triclinic C9H7N3 (P-1) by DD-PBE0 -> calculated E_gap 3.8 eV
NaCl-type ScSe by GW (G₀W₀@PBEsol) -> calculated E_gap 0.0 eV
CoMn (P3m1), +2.4% biaxial strain in the (10-10) plane by TPSS -> calculated E_gap 0.0 eV
HfTiS2Se2 (P-3m1) by LDA -> calculated E_gap 0.0 eV
GaBiTe2 (R-3m) by HSE06 -> calculated E_gap 0.4 eV
VPd2Au (R-3m) by HSE06 -> calculated E_gap 0.0 eV
rhombohedral BaPtGe2 (R-3m) by HSE06 -> calculated E_gap 0.0 eV
trigonal Li3AgLu4Se8 (P-3m1) by optPBE-vdW -> calculated E_gap 1.4 eV